Computed values

Q: What does r2SCAN+rVV10 give for a short-circuited TiN(111)/Al0.86B0.14N(0001)/TiN(111) capacitor with a wurtzite film and Ti-terminated electrodes (8 cation planes thick, ordered alloy with zigzag chains of the rarer cation, rock-salt TiN strained to fit the film, single domain, at the interface that the polarization points toward) (remark: not checked against measurements; an interface reacted; the film reconstructed here)?
A: The interplanar distance from the film's interfacial cation layer to the nearest electrode plane is 2.50 Å, the corrugation of the electrode plane nearest the film is 0.12 Å, the electrode Bader charge (half nearest the interface) is 4.13 e/nm², the avg. Bader charge, outermost film N is -2.37 e and the max. height of film N above the film's terminating cation layer is 1.17 Å.